Q: What does DFT-PBEsol give for hexagonal Co3Ti3GeSi2 in #174?
A: The E_form is -0.81 eV/atom.

Q: What does DFT (LDA) give for trigonal In2PAs in #156 (+2% biaxial strain in the (0001) plane)?
A: The energy relative to the unstrained structure is 8.044 meV atom⁻¹ and the direction-averaged in-plane stress σ_ip (positive for tension) is 2.429 GPa.

Q: What does DFT (LDA) give for NbRh3 in Pm-3m?
A: The theoretical band gap is 0.00 eV.

Task: estimate the PET-OMat-S (machine-learned potential) result for Ta2WRu in P4/mmm (+1.5% uniaxial strain along [110]).
Answer: average volume per atom 16.6 Å3/atom

Task: estimate the DFT-PBE result for trigonal Ga3Sb2As in #156.
Answer: average volume per atom 28.0 Å3/atom

Q: What does DFT-PBEsol give for cubic strontium zirconate in #221?
A: The E_form is -3.34 eV/atom.
Experimentally, SrZrO3 (Pnma) has a formation enthalpy of -1767.3 kJ/mol, or -3.6634 eV/atom (298 K).

Q: What does DFT-PBE give for cubic Si5Ge3 in #215 (+2.4% biaxial strain in the (111) plane, other dimensions held)?
A: The directionally averaged hole effective mass (harmonic mean) is 0.145 m_0, the energy relative to the unstrained structure is 14.78 meV atom⁻¹ and the direction-averaged in-plane stress σ_ip (positive for tension) is 4.316 GPa.

Task: estimate the DFT-PBEsol result for orthorhombic Fe4S3F5 in #63 (remark: not the ground state).
Answer: E_form -1.14 eV/atom

Task: estimate the DFT-PBE result for cubic nickel (Ni) in #225.
Answer: bulk elastic modulus 196 GPa
Experiment gives it a bulk modulus of 180 GPa (fcc).

Q: What does DFT-PBEsol give for Co in Im-3m?
A: The magnetic moment is 1.70 μ_B/atom.
Experimentally, it has a saturation moment per atom of 1.41 μB (bcc).

Task: estimate the BLYP result for CsCl-type IrY (remark: doubtful: the k-mesh, or the interpolation on it, may be too coarse).
Answer: mean density of states in a window of roughly ±0.2 eV centred on E_F 0.271 states/eV per atom and Fermi-surface average of v_F 2.286 10⁵ m/s

Q: What does PET-OMAD-S (machine-learned potential) give for Ga3AlPAs3 in Amm2 (+0.8% uniaxial strain along [010])?
A: The energy relative to the unstrained structure is 0.446 meV atom⁻¹ and the uniaxial tensile stress (negative in compression) is 0.811 GPa.